Simulation summary

## bare Ta(110) surface, surface Ta atom (bonded to 10 Ta, and to Cl and Si of the adsorbate; 0.1 Å above the adsorbate-free surface's top heavy atom) beside the adsorbed product of the step SiH2Cl* → SiH2* + Cl* (earlier: SiH2Cl2 dissociates at its bond to Cl), coverage = 0.81/nm2
r2SCAN on r2SCAN+rVV10 geometries results
remark: the product may have lower forms
atoms-in-molecules (AIM) charge on Ta in the ground state: 0.29 e
Bader charge on Ta in the core-hole state, including the charge of the hole: -0.43 e